## gaseous CF3OCF=CF2, name: perfluoro(methyl vinyl ether)
ωB97M-V without VV10//ωB97X-D3(BJ) results
electric dipole moment: 0.39 D
rotationally averaged electronic polarisability in the static limit: 7.10 Å^3

## an isolated pair of neutral Cr and Mn atoms, lowest electronic state found, positive if the Mn end is positive
scalar-relativistic r2SCAN results
dipole moment with the atoms 1.8 Å apart: -0.80 D
dipole moment with the atoms 2 Å apart: -0.85 D
dipole moment with the atoms 2.2 Å apart: -0.87 D